Simulation summary

## SiO2 in I-42d
AFQMC on cohesion (against r2SCAN) results
correction by AFQMC to the cohesive energy: 0.03 eV per atom